{"formula": "reaction Cu(P(CH3)3)(acac)(g) + 2 Al(CH3)3(g) → CuAl(s) + Al(acac)(CH3)2(g) + P(CH3)3(g) + 4 CH3(g)", "case": "acac: acetylacetonate", "xc": "RPBE//rev-vdW-DF2", "remark": "this method missed its lab check, putting depositions too far uphill", "electronic energy of reaction [eV]": 4.26, "reaction free energy at 200 °C with each gas at 1 bar [eV]": 2.18, "reaction free energy at 300 °C with each gas at 1 bar [eV]": 1.82, "reaction free energy at 400 °C with each gas at 1 bar [eV]": 1.47}
{"formula": "hexagonal NbSi2", "sg": "P6222, no. 180", "case": "C40 structure, uniaxial tension along [2-1-10], all other stress components relaxed", "xc": "RPBE", "remark": "the same calculation in r2SCAN missed its lab check", "ideal tensile strength σ_ideal at the first Cauchy stress maximum [GPa]": 26.6}
{"formula": "Ta4Pd3Te16", "sg": "C2/m", "case": "r2SCAN structure, axes b < c < a", "xc": "r2SCAN meta-GGA", "remark": "without dispersion, so weakly bound layers or chains may lie too far apart", "constant-mean-free-path ρλ (harmonic mean over the three principal axes) [×10⁻¹⁶ Ω m²]": 50.6}
{"formula": "tetragonal (P42/nmc) HfO2 with Sr on 6.25% of the cation sites and Ta on 12.5% of the cation sites", "case": "stress-free, one quasi-random Hf26Ta4Sr2O64 cell", "xc": "r2SCAN+rVV10", "remark": "not checked against measurements; the tetragonal cell is distorted, and is tetragonal only on average", "average high-frequency dielectric constant ε_∞": 4.84}
{"formula": "monoclinic HfO2", "sg": "P21/c", "case": "Hg on Hf's site, charge -3, spin 1/2, about C1 symmetry, nucleus: O with 3 Hf at 2.07 to 2.16 Å, 2.64 Å from the atom with the most spin", "xc": "HSE06 hybrid DFT", "remark": "this charge is never the stable one", "principal component of A(¹⁷O) with the smallest absolute value [MHz]": -42.2, "¹⁷O principal hyperfine coupling constant (middle by magnitude) [MHz]": -42.5, "¹⁷O A-tensor eigenvalue of largest magnitude [MHz]": -56.9, "core correction A_1c to the ¹⁷O Fermi-contact hyperfine coupling [MHz]": 3.15}
{"formula": "In0.5Ga0.5As(110) surface without adsorbates", "case": "recoil ejection of Ga from the surface, θ = 50° from the outward normal, φ random over open azimuths, Ga with 3 Ga-As surface bonds sitting 0.84 Å beneath the highest atom, 1.46 nm² cell, T = 0 K", "xc": "r2SCAN+rVV10 on r2SCAN geometries", "remark": "not checked against measurements", "vertical dissociation energy for removing a neutral gallium atom at fixed geometry [eV]": 6.04}
{"formula": "amorphous mixed oxide of indium, gallium and zinc in the atomic proportions 2:1:2", "case": "O atom (bonded to 1 Ga and 3 Zn; 3.21 Å from the defect) at interstitial H (charge +1; as a hydroxyl; nearest metals Ga at 2.4 Å, Zn at 2.4 Å, Ga at 2.9 Å, Zn at 3.0 Å and In at 3.3 Å)", "xc": "HSE06 on r2SCAN geometries", "remark": "such values missed their lab check; a learned potential made the glass", "NQCC C_Q for ¹⁷O [MHz]": 4.07}
{"formula": "W substituting for Ti at the coincidence interface of C54 TiSi2(001) with two sheets of graphene", "case": "one solute atom per 0.59 nm², matched at 1:4 surface cells, rotated by 0.1°, graphene strained by -2.8% and -3.4%, with a the shortest axis and c the longest", "xc": "rev-vdW-DF2", "remark": "not checked against measurements; an idealized interface, with no sites tried inside the graphene", "solute segregation energy to the energetically preferred site from a substitutional site in bulk TiSi2 (negative if bound) [eV]": 0.16}
{"formula": "6-atom Bi nanocluster on Mo(110) with O occupying threefold hollows in a (2×1) superstructure at 50% of a monolayer", "case": "lowest-energy geometry found, no chemical reaction with the support", "xc": "r2SCAN+rVV10", "remark": "this method missed its lab check; a larger cell may hold a lower, longer shape; rests on an intact structure that is metastable against reacting with the surface; the flat form isn't level", "E_(N−1) + E_1 − E_N (adsorbed clusters and isolated adatom) [eV]": 0.02}
{"formula": "cubic MgO", "sg": "Fm-3m, no. 225", "case": "oxygen-site vacancy (V_O), total spin moment of 0 μB in the +2 charge state and 1 μB in the +1 charge state", "xc": "r2SCAN meta-GGA", "remark": "such values missed their lab check", "structural relaxation energy of the q = +2 state from the atomic positions of the q = +1 state [eV]": 1.18, "Huang–Rhys factor in charge state +2, starting from the geometry of charge state +1": 18, "accepting-mode phonon energy ħΩ for charge state +2, along the +2/+1 configuration coordinate [meV]": 58, "structural relaxation energy of the q = +1 state from the atomic positions of the q = +2 state [eV]": 1.22, "Huang–Rhys factor in charge state +1, starting from the geometry of charge state +2": 18, "accepting-mode phonon energy ħΩ for charge state +1, along the +2/+1 configuration coordinate [meV]": 60}
{"formula": "amorphous SiO2 sandwiched between TiN(001) electrodes with 1.7 additional O atoms/nm²", "case": "N atom (bonded to 5 Ti at 2.04 to 2.11 Å; 2.1 Å from the defect's centre; 2.2 Å into the electrode from the electrode's outer plane) at a Ti vacancy (in the electrode's outer plane) in a stack", "xc": "LAK ΔSCF on r2SCAN geometries", "remark": "atoms' shifts narrowly missed their lab check; one small model of the interface", "Fermi-level-referenced N 1s binding energy (calibrated with one measured line) [eV]": 396.59, "N 1s core-level shift relative to the mean binding energy inside the defect-free electrode [eV]": -0.58}
{"formula": "interstitial O atom in the vicinity of the a-HfO2/a-InGaZnO4 interface", "case": "3.2 Å into the amorphous HfO2 from interface 2, bonded to 1 Hf + 1 O at charge +2, bonded to 1 Ga + 2 In + 1 Zn at charge -2, Fermi level at the VBM of amorphous InGaZnO4, against O2 molecules", "xc": "HISS", "remark": "one site in one model; its depth differs with its charge; not checked against measurements", "formation energy (q = +1) [eV]": -0.28}
{"formula": "alpha-BeO", "case": "N_i diffusion, path: the lowest for long-range travel, charge -1", "xc": "r2SCAN meta-GGA", "remark": "a rival form or path lies close; not checked against measurements", "diffusion barrier at -1.5% volume change under isotropic (hydrostatic) strain [eV]": 1.676, "diffusion barrier at +1.5% volume change under isotropic (hydrostatic) strain [eV]": 1.675, "diffusion barrier at +2% equibiaxial strain in the (001) plane [eV]": 1.415, "migration energy at -1% strain under uniaxial stress along [100], most favorable orientation [eV]": 1.655, "migration energy at +1% strain under uniaxial stress along [100], most favorable orientation [eV]": 1.591}
{"formula": "amorphous In-Zn oxide (In:Zn = 2:1)", "case": "nearest metal to an H on metal at interstitial H (charge -1)", "xc": "LAK ΔSCF on r2SCAN geometries", "remark": "not checked against measurements; a learned potential made the glass; some sites may ionize in a larger cell; some sites include a lasting rearrangement of the glass; most sites probably have a lower form", "1σ spread of the Zn 2p core-level binding-energy shift over 16 sites where that atom is Zn [eV]": 0.28}
{"formula": "gas-phase dissociation V(OH)(OEt)3 → V(OEt)3 + OH", "xc": "PBE0-D3(BJ)//ωB97X-D3(BJ)", "remark": "not checked against measurements", "bond cleavage energy at 0 K [eV]": 3.87}
{"formula": "isolated Co atom dissolved interstitially in an amorphous Si-rich SiN:H dielectric (H atomic fraction 13%)", "case": "charge state +1, averaged over cells", "xc": "r2SCAN meta-GGA", "remark": "the glass is a bond-switching model", "total magnetic moment at the transition state of migration [μB]": 1, "shortest interatomic distance to Co at the migration transition state [Å]": 1.79, "strain energy of the amorphous host at the migration saddle point [eV]": 1.80}
{"formula": "ferroelectric orthorhombic (Pca2_1) Hf0.5Zr0.5O2(001) sandwiched between RuAl(110) electrodes under short-circuit conditions", "case": "d = 8 cation planes, ordered, CsCl-type RuAl strained to the film, ideal abrupt interfaces, one domain, P counted from cubic fluorite, top-interface coverage of 1/2 added N per outermost cation, polarized away from the top interface", "xc": "RPBE on r2SCAN+rVV10 geometries", "remark": "not checked against measurements", "out-of-plane electric field E_z inside the film (negative if antiparallel to P) [MV/cm]": -0.3}
{"formula": "polar o-Hf0.5Zr0.5O2 with 12.5% of the cations replaced by Y and 3.12% of the O sites left vacant as compensation", "case": "(001) layer, -2% biaxial strain, one quasi-random Hf14Zr14Y4O62 structure, lowest polarization-inversion path found with no constraint on the path, 32 formula units", "xc": "r2SCAN+rVV10", "V/N_cation at the transition state [Å^3]": 33.32, "calculated band gap E_g (at the transition state) [eV]": 4.1}
{"formula": "amorphous indium gallium oxide with an atomic In:Ga ratio of 1:2", "case": "O atom (bonded to 1 In and 2 Ga at 1.86 to 2.13 Å), defect-free quenched configuration #4", "xc": "r2SCAN with semicore states", "remark": "such values missed their lab check; a learned potential made the glass; the sign means little, as η is near 1", "NQCC C_Q for ¹⁷O [MHz]": -3.57}
{"formula": "clean GaAs(001)-β2(2×4)", "case": "reaction AsH2C(CH3)3(g) → AsHC(CH3)3* + H* (dissociative adsorption) at the two atoms of one dimer (bare As and bare As), top-dimer site, 2.55 nm² simulation cell", "xc": "transition-state theory on HSE06-D3(BJ)//r2SCAN+rVV10", "remark": "r2SCAN+rVV10 missed its lab check on barriers; a higher saddle may lie on the way; the adsorbed state is at another site", "log10[k(400 °C)/s⁻¹], starting from the adsorbed state": -8.3, "log10[k(550 °C)/s⁻¹], starting from the adsorbed state": -4.3, "log10[k(700 °C)/s⁻¹], starting from the adsorbed state": -1.5}
{"formula": "corundum (Al2O3)", "case": "magnesium–calcium defect pair (Mg_Al–Ca_Al), charge -1, spin 1/2, about C1 symmetry, nucleus: Al with 6 O at 1.82 to 1.98 Å, 1.92 Å from the atom with the most spin", "xc": "PBEsol on HSE06 geometries", "²⁷Al quadrupolar coupling constant [MHz]": 3.88, "N↑ − N↓ in the atom's Voronoi cell [electrons]": -0.005}
{"formula": "amorphous mixed oxide of indium, gallium and zinc in the atomic proportions 2:3:1", "case": "O atom (bonded to 2 In and 1 Ga; 3.72 Å from the defect) at an O vacancy (charge +2; the missing O was bonded to 2 Ga and 1 Zn; nearest metals Ga at 1.7 Å, Ga at 2.3 Å, Zn at 2.5 Å, Ga at 3.4 Å and Zn at 3.7 Å)", "xc": "r2SCAN meta-GGA", "remark": "not checked against measurements; a learned potential made the glass; includes a lasting rearrangement of the glass; without the cell's charged background, about 0.2 eV higher per unit of positive charge; with the core hole its sign may differ", "initial-state ΔBE(O 1s) vs. the O mean in the defect-free film [eV]": -0.08, "defect-induced initial-state shift in the O 1s binding energy of the same atom [eV]": 0.31}
{"formula": "amorphous mixed oxide of indium, gallium and zinc in the atomic proportions 3:2:1", "case": "O atom (bonded to 1 In and 2 Ga; 3.59 Å from the defect) at interstitial H (charge -1; as a hydroxyl; nearest metals Zn at 2.4 Å, Ga at 2.4 Å, Ga at 2.5 Å, Ga at 2.7 Å and In at 2.9 Å)", "xc": "r2SCAN meta-GGA", "remark": "not checked against measurements; a learned potential made the glass; metals trap two of the electrons, and in HSE06 such forms are almost never as stable as charge +1; includes a lasting rearrangement of the glass; without the cell's charged background, about 0.2 eV higher per unit of positive charge; with the core hole its sign may differ", "initial-state ΔBE(O 1s) vs. the O mean in the defect-free film [eV]": -0.18, "defect-induced initial-state shift in the O 1s binding energy of the same atom [eV]": -0.06}
{"formula": "a shorted capacitor of wurtzite Al0.86B0.14N (0001) between Mo(111) electrodes", "case": "8 cation planes thick, ordered alloy with zigzag chains of the rarer cation, bcc Mo strained to fit the film, abrupt single-domain model", "xc": "r2SCAN+rVV10", "remark": "not checked against measurements", "out-of-plane polarization ratio P_mid-film/P_bulk [%]": 99}